Task: estimate the GGA-PBE result for Zr2Fe3Sn (space group R-3m).
Answer: formation energy -0.26 eV atom⁻¹

Task: estimate the r2SCAN meta-GGA result for TlBiOF2 (space group No. 129).
Answer: formation energy -1.88 eV atom⁻¹

Q: What does r2SCAN meta-GGA give for Mn2RuO6 (space group No. 136)?
A: The magnetic moment per atom is 0.44 μB/atom.

Task: estimate the r2SCAN meta-GGA result for B2 RuGa (space group Pm-3m).
Answer: magnetic moment per atom 0.00 μB/atom

Task: estimate the r2SCAN meta-GGA result for Mg4Au (space group No. 198).
Answer: average volume per atom 19.9 Å^3/atom

Task: estimate the r2SCAN+rVV10 result for RhSiTe3 (space group No. 148).
Answer: average volume per atom 26.5 Å^3/atom

Task: estimate the r2SCAN+U result for KV3O5 (space group No. 2).
Answer: mass per unit volume 4.19 g/cc

Task: estimate the r2SCAN+rVV10 result for CsMn2Cl6 (space group P21/m).
Answer: average volume per atom 26.4 Å^3/atom